Simulation summary

With r2SCAN+rVV10 shifted to the HSE06 gap, we obtain for NbSeS [P63mc] a calculated blueshift of the absorption onset from the bandgap of 0.04 eV, an energy at which direct absorption first reaches 10 per micrometre of 0.68 eV, an α_dir(589 nm) of 14 per μm and an ideal solar conversion efficiency of a 0.5 micron thick PV cell without phonon-assisted absorption of 18.6 %.
Calculations on C15H12S4 [P21212] with r2SCAN+rVV10 shifted to the HSE06 gap yield a calculated blueshift of the absorption onset from the bandgap of 0.15 eV, an energy at which direct absorption first reaches 10 per micrometre of 2.80 eV, an α_dir(589 nm) of 0.00 per μm and an ideal solar conversion efficiency of a 0.5 micron thick PV cell without phonon-assisted absorption of 7.5 %.
Calculations on Sn2CaK2S4 [C2/m] with r2SCAN+rVV10 shifted to the HSE06 gap yield a calculated blueshift of the absorption onset from the bandgap of 0.08 eV, an energy at which direct absorption first reaches 10 per micrometre of 2.29 eV, an α_dir(589 nm) of 6.4 per μm and an ideal solar conversion efficiency of a 0.5 micron thick PV cell without phonon-assisted absorption of 27.3 %.
With r2SCAN shifted to the HSE06 gap, we obtain for CuPS3 [C2/m] a calculated blueshift of the absorption onset from the bandgap of 0.64 eV, an energy at which direct absorption first reaches 10 per micrometre of 2.75 eV, an α_dir(589 nm) of 0.00 per μm and an ideal solar conversion efficiency of a 0.5 micron thick PV cell without phonon-assisted absorption of 10.7 %.
With r2SCAN shifted to the HSE06 gap with spin–orbit coupling, we obtain for Ba8AgBi5 [I-4] a calculated blueshift of the absorption onset from the bandgap of 0.09 eV, an energy at which direct absorption first reaches 10 per micrometre of 1.16 eV, an α_dir(589 nm) of 41 per μm and an ideal solar conversion efficiency of a 0.5 micron thick PV cell without phonon-assisted absorption of 24.8 %.
Calculations on Pt3Ra2O8 [C2/m] with r2SCAN shifted to the HSE06 gap yield a calculated blueshift of the absorption onset from the bandgap of 0.14 eV, an energy at which direct absorption first reaches 10 per micrometre of 3.82 eV, an α_dir(589 nm) of 0.00 per μm and an ideal solar conversion efficiency of a 0.5 micron thick PV cell without phonon-assisted absorption of 11.3 %.
With r2SCAN+rVV10 shifted to the HSE06 gap, we obtain for BaSrNI [R-3m] a calculated blueshift of the absorption onset from the bandgap of 0.19 eV, an energy at which direct absorption first reaches 10 per micrometre of 3.21 eV, an α_dir(589 nm) of 0.00 per μm and an ideal solar conversion efficiency of a 0.5 micron thick PV cell without phonon-assisted absorption of 11.1 %.
With r2SCAN+rVV10 shifted to the HSE06 gap, we obtain for ZnCs2Po2 [Ibam] a calculated blueshift of the absorption onset from the bandgap of 0.12 eV, an energy at which direct absorption first reaches 10 per micrometre of 2.89 eV, an α_dir(589 nm) of 0.00 per μm and an ideal solar conversion efficiency of a 0.5 micron thick PV cell without phonon-assisted absorption of 16.1 %.
With r2SCAN+rVV10 shifted to the HSE06 gap, we obtain for Ag2CuBr2Cl [Cmc21] a calculated blueshift of the absorption onset from the bandgap of 0.20 eV, an energy at which direct absorption first reaches 10 per micrometre of 3.92 eV, an α_dir(589 nm) of 2.6 per μm and an ideal solar conversion efficiency of a 0.5 micron thick PV cell without phonon-assisted absorption of 19.3 %.
Calculations on OsLiNaCl6 [P-31c] with r2SCAN shifted to the HSE06 gap yield a calculated blueshift of the absorption onset from the bandgap of 0.05 eV, an energy at which direct absorption first reaches 10 per micrometre of 1.68 eV, an α_dir(589 nm) of 0.67 per μm and an ideal solar conversion efficiency of a 0.5 micron thick PV cell without phonon-assisted absorption of 17.7 %.
With r2SCAN+rVV10 shifted to the HSE06 gap, we obtain for SmPrCs2Se4 [P2/m] (remark: 4f levels left out) a calculated blueshift of the absorption onset from the bandgap of 0.51 eV, an energy at which direct absorption first reaches 10 per micrometre of 3.20 eV, an α_dir(589 nm) of 0.00 per μm and an ideal solar conversion efficiency of a 0.5 micron thick PV cell without phonon-assisted absorption of 3.4 %.
Calculations on FeHfH3 [Cmcm] with r2SCAN shifted to the HSE06 gap yield a calculated blueshift of the absorption onset from the bandgap of 0.40 eV, an energy at which direct absorption first reaches 10 per micrometre of 1.39 eV, an α_dir(589 nm) of 35 per μm and an ideal solar conversion efficiency of a 0.5 micron thick PV cell without phonon-assisted absorption of 20.1 %.